DFT results

| Formula | Symmetry | Case | Functional | Remark | Result |
|---|---|---|---|---|---|
| InGaAl2O6 | Cm | - | DFT-PBE | - | lattice constant a 12.51 Å; lattice constant b 3.102 Å; lattice constant c 5.902 Å |
| Si2CGe | Cm | neutral Ge vacancy (site 3 of 3), 36-atom cell, from the pure elements | PBE+D3(BJ) | doubtful: it includes the strain energy of another functional's geometry | formation energy 0.74 eV |